Q: What does PBEsol on HSE06 geometries give for a cobalt atom occupying an indium lattice site (Co_{In}) in cubic In2O3 (charge -1, spin 3/2, on the In site with 6 O at a mean 2.19 Å, about C2 symmetry, nucleus: In with 6 O at 2.15 to 2.21 Å, 3.33 Å from the atom with the most spin, mean of 2 alike) (remark: the isotropic part lacks core polarization)?
A: The isotropic hyperfine coupling constant a_iso for ¹¹⁵In is -32.3 MHz and the ¹¹⁵In anisotropic HF coupling A_aniso (A∥ = A_iso + 2A_aniso) is 0.28 MHz.